With r²SCAN, we obtain for the cubic Co21Ge2B6(110) surface (space group Fm-3m) (Co7Ge2B2-terminated, with 5 Co beneath) a work function φ of 4.59 eV.
Calculations on H at an interstitial site in tetragonal perovskite PbTiO3 with HSE06 yield a FWHM at room temperature of the luminescence from hole capture by a centre of charge 0 of 0.65 eV.
With HSE06, we obtain for the H–Hf complex (H_i–Hf_In) in bixbyite In2O3 (space group Ia-3) (remark: shallow levels aren't counted) an only stable defect charge of 2 e.
Calculations on Pb on Tl's site in TlAgTe (space group Pnma) (in the growth that favours it most) with r²SCAN+rVV10 with HSE06 band edges yield a formation energy at the VBM for charge state +1 of 0.15 eV, a formation energy at the VBM for charge state 0 of 1.24 eV and a formation energy at the VBM for charge state -1 of 2.35 eV.